low-density a-InGaZnO<sub>4</sub> (ρ = 4.75 g/cm³), O atom (bonded to 1 In, 1 Ga and 2 Zn; 3.48 Å from the defect) at an O vacancy (charge +2; the missing O was bonded to 2 Ga and 1 Zn; nearest metals Ga at 2.5 Å, Ga at 2.9 Å, Zn at 3.0 Å, Ga at 3.6 Å and In at 3.8 Å) by r²SCAN (remark: such values missed their lab check; a learned potential made the glass) => C_Q (e²qQ/h) of ¹⁷O 3.44 MHz, quadrupolar asymmetry 0.46